When tantalum in an interstitial position in monoclinic HfO2 (total magnetization (μB): 1 for q = -2, 0 for q = -3) is calculated with HSE06 (remark: one charge is never the lowest (negative U); such energies were too low in their lab check), the vertical optical transition energy for electron ionization at q = -3 is 0.90 eV.
We ran r²SCAN on hydrogen in an interstitial position paired with a vanadium substitutional on silicon in 4H-SiC (4H polytype, charge +1, C1 but nearly Cs symmetry, local vibrational mode: the highest of 2, mainly a stretch of C-H) (remark: rough, as the stretch pulls hard on its neighbours) and found that its harmonic wavenumber ν̃ is 3067 cm^-1, its ω_harm (defect H → D) is 2236 cm^-1 and its harmonic vibrational frequency with carbon-13 substituted for carbon-12 at a neighbouring site 1.09 Å from the defect's hydrogen atom is 3060 cm^-1.